Task: estimate the r²SCAN ΔSCF on r²SCAN+rVV10 geometries result for a surface W atom (bonded to 10 W, and to C of the adsorbate; level with the adsorbate-free surface's top heavy atom) beside the adsorbed product of the step Et* → CH2=CH2* + H* (earlier: Et is adsorbed alone) on bare W(110) (coverage 0.88 per nm²) (remark: its lab check passed, but had no case like this; the product may have lower forms).
Answer: core-level W 4f7/2 binding energy (from the Fermi level, calibrated to one measured line) 31.27 eV, core-level W 4f7/2 binding-energy shift (relative to the substrate's own line) -0.12 eV, initial-state part of the W 4f7/2 shift (relative to the substrate's own line) 0.04 eV and final-state (screening) part of the W 4f7/2 shift (relative to the substrate's own line) -0.16 eV